{"compound": "clean tungsten (110) surface", "system": "reaction TaCl5 → TaCl4* + Cl* at a full inhibitor layer of aniline (bound by aniline → C6H6N* + ½ H2; 2.7 per nm²), supercell area of 1.48 nm²", "method": "r2SCAN+rVV10", "remark": "not checked against measurements; an unconfirmed saddle", "apparent activation energy relative to the separated reactants [eV]": -1.23, "E_TS − E_IS, with the adsorbed state as initial state (IS) [eV]": 0.09, "increase in TS energy caused by the inhibitor, relative to the uninhibited surface, each at its best site [eV]": 3.27}
{"compound": "clean ruthenium (10-10) surface", "system": "MoO2Cl2 adsorbed on a full inhibitor layer of (dimethylamino)trimethylsilane (bound by SiMe3(NMe2) → SiC5H14N* + ½ H2; 2.2 per nm²), supercell area of 0.92 nm²", "method": "transition-state theory on r2SCAN+rVV10", "remark": "not checked against measurements; r2SCAN+rVV10's magnetism here may be an artefact; with estimated vibrations", "E_a(molecular desorption, 400 °C) in the Arrhenius rate law [eV]": 3.71, "log10 of the prefactor of molecular desorption in s⁻¹ at 400 °C": 17.4, "log10 of the molecular desorption rate constant in s⁻¹ at 250 °C": -18.4, "log10 of the molecular desorption rate constant in s⁻¹ at 400 °C": -10.4, "log10 of the molecular desorption rate constant in s⁻¹ at 550 °C": -5.4}
{"compound": "bare noncrystalline HfO2", "system": "Mo(CO)6 adsorbed, supercell area of 1.19 nm²", "method": "transition-state theory on optB88-vdW//r2SCAN+rVV10", "remark": "not checked against measurements; one patch of a glass that a learned potential made", "E_a(molecular desorption, 250 °C) in the Arrhenius rate law [eV]": 0.98, "log10 of the molecular desorption rate constant in s⁻¹ at 150 °C": 6.0, "log10 of the molecular desorption rate constant in s⁻¹ at 250 °C": 8.2, "log10 of the molecular desorption rate constant in s⁻¹ at 350 °C": 9.7, "log10 of the molecular desorption rate constant in s⁻¹ at 450 °C": 10.8}
{"compound": "a-SiO2 with an OH site density of 4.1 sites/nm²", "system": "reaction O-[C10H23Si]* + MoCl5 → O-MoCl4* + [C10H23Si]Cl at a full inhibitor layer of (dimethylamino)dimethyl(octyl)silane (bound by SiMe2(nOct)(NMe2) + H* → SiC10H23* + C2H7N; 2.8 per nm²), less one molecule per cell,, 1.45 nm² periodic slab, gas held at 10 Pa", "method": "transition-state theory on rev-vdW-DF2//r2SCAN+rVV10", "remark": "not checked against measurements; one patch of a glass that a learned potential made; the reference layer relaxed to a lower form; the slab has a lower form; with estimated vibrations", "log10 of the rate constant from the adsorbed state in s⁻¹ at 400 °C": -10.5}